Simulation summary

| formula | space group | system | functional | remark | result |
|---|---|---|---|---|---|
| amorphous phase of In-Ga-Zn-O with 2:1:1 cation stoichiometry | - | Ga atom (neighbours O at 1.87, 1.87 and 1.89 Å; H at 1.54 Å; nearest metal In at 3.00 Å; 1.54 Å from the defect) at interstitial H (charge -1; as H on metal; nearest metals Ga at 1.5 Å, In at 2.3 Å, In at 2.9 Å, In at 3.1 Å and In at 3.3 Å) | HSE06 on r²SCAN geometries | such values missed their lab check; a learned potential made the glass; usually not the lowest form at this charge; includes a lasting rearrangement of the glass; the sign means little, as η is near 1 | ⁷¹Ga QCC (C_Q) 29.5 MHz; ηQ 0.97 |
| amorphous phase of In-Ga-Zn-O with 1:2:1 cation stoichiometry | - | O atom (bonded to 2 Ga and 1 Zn; 3.82 Å from the defect) at interstitial H (charge +1; as a hydroxyl; nearest metals Ga at 2.4 Å, In at 2.6 Å, In at 2.7 Å, In at 2.9 Å and In at 3.0 Å) | r2SCAN meta-GGA | such values missed their lab check; a learned potential made the glass | C_Q (e²qQ/h) of ¹⁷O 5.22 MHz; ηQ 0.62 |
| Cu at an Ta site in a-TaN | - | average over sites | PBEsol on r²SCAN geometries | not checked against measurements; a learned potential made the glass | energy of substitution with Cu and Ta chemical potentials taken from the bulk elements 2.48 eV |
| intact Ge–Ge bond close to the GeO2/Ge(001) interface | - | 1.1 Å into the Ge from interface 1, total charge 0, reaction: among the atoms of Ge-Ge + NH3, a step that breaks Ge-Ge, Ge-Ge, Ge-N and N-H and forms Ge-H, Ge-N and Ge-H | r2SCAN meta-GGA | one path at one site in one model; not checked against measurements | initial-state energy relative to the isolated neutral site and gas-phase NH3 -0.20 eV; energy change from the isolated neutral site and gaseous NH3 to the final state 2.40 eV |
| PdF2 | #61 | - | optB88-vdW//rev-vdW-DF2 | not checked against measurements; counts from a falsely ferromagnetic state of an element; open d shells are described poorly without a U | harmonic-phonon reaction enthalpy for formation from solid Pd and F2 gas (298 K, 1 bar) -1.241 eV per atom |
| ZrN | #225 | randomly located zirconium vacancy defects (V_Zr), mean over directions with stationary atoms, defect-to-lattice-site ratio 5.8:100, or 12% of the zirconium positions | r²SCAN + Kubo-Greenwood on PBEsol geometries | not checked against measurements | electrical resistivity in the T → 0 limit 64.4 uOhm cm; specific residual resistivity of the defects ρ0/c 11 μΩ cm per % of sites |
| SiMe3(NEt2) adsorbed on bare W(110) | - | 0.88 intact molecules per nm² | rev-vdW-DF2 | - | shortest H-W bond length between adsorbate and surface 2.20 Å |
| Fe + Ba system (two neutral atoms in free space) | - | lowest potential curve found, separated-atom asymptote set to zero | scalar-relativistic ωB97M-V | not checked against measurements | pair interaction energy at an interatomic distance of 0.3 Å 8869.3 eV; pair interaction energy at an interatomic distance of 0.35 Å 5971.1 eV; pair interaction energy at an interatomic distance of 0.4 Å 4185.3 eV; pair interaction energy at an interatomic distance of 0.45 Å 2977.4 eV; pair interaction energy at an interatomic distance of 0.5 Å 2122.4 eV; pair interaction energy at an interatomic distance of 0.6 Å 1145.7 eV |
| InGaZnO4 in the amorphous state | - | O atom (of a hydroxyl; neighbours Zn at 1.94 Å (which has 4 O), In at 2.15 Å (5 O), In at 2.30 Å (5 O); H at 1.016 Å; 1.02 Å from the defect) at interstitial H (charge +1; as a hydroxyl; nearest metals In at 2.5 Å, Ga at 2.5 Å, Zn at 2.5 Å, In at 2.5 Å and In at 3.0 Å), smeared by 1 eV, energy axis anchored to the peak position measured for ZnO | r²SCAN with a full core hole | not checked against measurements; a learned potential made the glass | σ_peak (O K-edge absorption, 1st of 2 peaks) 1.06 Mb; O K-edge absorption cross section at the 2nd of 2 peaks 1.17 Mb |
| a-In-Zn-O (cation ratio In:Zn = 1:3) | - | O atom (neighbours Zn at 1.93 Å (which has 3 O), Zn at 2.00 Å (4 O), In at 2.09 Å (5 O), In at 2.13 Å (6 O); 2.77 Å from the defect) at an O vacancy holding one H (charge +1; as H on metal; the missing O was bonded to 2 In and 2 Zn; nearest metals Zn at 1.8 Å, Zn at 2.3 Å, In at 2.5 Å, In at 2.6 Å and Zn at 2.8 Å) | LAK on r²SCAN geometries | such values missed their lab check; a learned potential made the glass | C_Q (e²qQ/h) of ¹⁷O 3.74 MHz; ηQ 0.38 |
| clean InN(0001)-(2×2) surface with In adatoms | - | reaction H2O(g) → OH* + H* (dissociative adsorption; OH goes to the In rest atom and H to the In adatom) at an adatom and the nearest rest atom (bare In and bare In), 1.30 nm² surface cell | rev-vdW-DF2//r²SCAN+rVV10 | r2SCAN+rVV10 missed its lab check on barriers | activation barrier from the adsorbed state 0.86 eV; Ea,rev 1.55 eV |
| gaseous IrO | - | name: iridium monoxide | binary-encounter-Bethe (BEB) theory on Hartree-Fock orbitals with an ωB97M-V threshold | not checked against measurements; Hartree-Fock's electronic state may differ from DFT's; a ground state's spin is unsure | total electron ionization cross section at 70 eV 7.24 Å²; total electron ionization cross section at 100 eV 7.16 Å²; total electron ionization cross section at 200 eV 5.92 Å²; total electron ionization cross section at 500 eV 3.62 Å²; total electron ionization cross section at 1000 eV 2.23 Å² |
| single zinc atom supported on bare m-HfO2(-111) | - | without surface reaction | r²SCAN+rVV10 | this method missed its lab check | adatom adsorption energy vs. free atom, sign chosen so that positive means bound 0.54 eV |
| neutral Li atom interacting with a second neutral Li atom in vacuum | - | lowest potential curve found, separated-atom asymptote set to zero | scalar-relativistic PBE0 | not checked against measurements | pair interaction energy at an interatomic distance of 2 Å -0.163 eV; pair interaction energy at an interatomic distance of 2.2 Å -0.529 eV |
| surface reaction Al(CH3)2Cl2* + TiCl3* → Ti(CH3)Cl3* + Al(CH3)Cl2* on the Al-terminated γ-TiAl(110) surface | - | - | rev-vdW-DF2 | this method missed its lab check; the saddle is only one stage's, and another may be higher; DFT didn't follow the whole path; the saddle is mainly another motion than the bond's breaking | reaction barrier referenced to the separately adsorbed reactants 0.69 eV |
| Ni in place of one Mo atom 5.0 Å below the Si-terminated tetragonal MoSi2(112) surface | - | - | rev-vdW-DF2 | - | Ni z-coordinate relative to the top atoms of the clean slab (positive towards vacuum) -5.10 Å; off-centre displacement of the nickel atom 0.06 Å; d_min(Ni–Si) 2.55 Å; Ni Bader charge -0.20 e; maximum displacement of the host atoms 0.09 Å |
| native oxide of tungsten, modeled as amorphous WO3 with 4.1 OH per nm² | - | bis(ethylcyclopentadienyl)ruthenium adsorbed on a full inhibitor layer of bis(dimethylamino)dimethylsilane (bound by SiMe2(NMe2)2 + 2 H* → SiC4H13N* + C2H7N; 2.0 per nm²), less one molecule per cell,, 1.46 nm² slab cell, gas phase at 10 Pa | transition-state theory on rev-vdW-DF2//r²SCAN+rVV10 | not checked against measurements; one patch of a glass that a learned potential made; with estimated vibrations | common logarithm of the fraction of sites occupied by the intact molecule at equilibrium at 250 °C, disregarding reactions -5.5 |
| gaseous GeMe2(NMe2) | - | name: (dimethylamido)dimethylgermanium | binary-encounter-Bethe (BEB) theory on Hartree-Fock orbitals with an ωB97M-V threshold | not checked against measurements | maximum total electron-impact ionization cross section 17.3 Å²; incident electron energy at maximum ionization cross section 71 eV |
| gas-phase reaction between WO2Cl2 and SiH4 yielding the addition product WH(O)(SiH3O)Cl2 | - | - | transition-state theory with Eckart tunneling on r²SCAN-D4//ωB97X-D3(BJ) | not checked against measurements; may be far slower at low pressure | log10 rate constant (cm3 molecule-1 s-1, 100 °C, high-P limit) -22.1; log10 rate constant (cm3 molecule-1 s-1, 200 °C, high-P limit) -20.2; log10 rate constant (cm3 molecule-1 s-1, 300 °C, high-P limit) -19.0; log10 rate constant (cm3 molecule-1 s-1, 400 °C, high-P limit) -18.1 |
| gas-phase dissociation SnMe3(SMe) → SnMe2(SMe) + CH3 | - | - | ωB97M-V//ωB97X-D3(BJ) | not checked against measurements | bond dissociation energy at 0 K 2.90 eV |
| MoBr2* on Si-terminated Mo5Si3(110) | - | - | RPBE//rev-vdW-DF2 | the same calculation in rev-vdW-DF2 missed its lab check | formation energy w.r.t. Mo(s) + HBr(g) + H2(g) -2.04 eV |
| amorphous phase of In-Ga-Zn-O with 10:1:1 cation stoichiometry | - | O atom (bonded to 2 In and 1 Ga at 1.85 to 2.18 Å), non-defective cell, melt-quench realization 2 | HSE06 on r²SCAN geometries | such values missed their lab check; a learned potential made the glass | C_Q (e²qQ/h) of ¹⁷O 2.77 MHz |
| Sr dopant on the Zn sublattice at the (21-30)-plane 180° domain wall in wurtzite ZnO | - | IDB* model, kink interval 2½ cells, step mechanism: kink motion, charge: 0, wall area per defect: 89 Å² | LDA on r²SCAN+rVV10 geometries | not checked against measurements | activation energy for the domain wall to step through the defect (easier direction) 0.409 eV; barrier to the wall stepping through the defect in the less favourable direction 0.419 eV; overall energy barrier for the domain wall to pass the defect, easier direction 0.725 eV; overall energy barrier for the domain wall to pass the defect, harder direction 0.748 eV; barrier to domain-wall motion in the defect-free reference, same wall area 0.524 eV |
| GaAl7N8 | #8 | Ru_i, chemically ordered alloy | HSE06 hybrid DFT | a lower state may be missing; this method missed its lab check on levels | zero-phonon transition energy for hole capture by the q = +1 defect 3.31 eV; Franck-Condon shift dFC for capture of a hole by a center of charge +1 1.11 eV; mean energy of the phonons coupled to hole capture by a centre of charge +1 75 meV; lower limit on the Huang–Rhys factor for hole capture by a center of charge +1 14.8; classical barrier height Eb for nonradiative h⁺ capture at q = +1 1.10 eV; PL band maximum ħω_max for radiative capture of a VBM hole in charge state +1 2.20 eV |